Computed values

Sr4RhCuZn2 [P-6m2]
functional: r2SCAN+rVV10
Bader volume averaged over Sr sites: 34.7 Å³
Bader volume averaged over Rh sites: 34.5 Å³
Bader volume averaged over Cu sites: 28.2 Å³
Bader volume averaged over Zn sites: 27.7 Å³

ZnMnBr4 [R-3m]
functional: r2SCAN+U+rVV10
Bader volume averaged over Zn sites: 11.6 Å³
Bader volume averaged over Mn sites: 11.9 Å³
Bader volume averaged over Br sites: 32.9 Å³